Calculated properties

compound, case, method, remark, potential energy V (zero for the slab at rest with the projectile far away) [eV]
uncovered TiN(100) substrate, "one impact of a neutral 35 eV Ar atom, incident along the normal, aimed at a point 0.1 Å from the highest Ti atom, on a line that passes 0.10 Å from Ti 0.2 Å below the top and 0.10 Å from N 2.2 Å below the top, slab at 0 K, at the moment of the greatest force on the projectile", RPBE on r²SCAN geometries, "not checked against measurements; one trajectory, not a mean", 21.99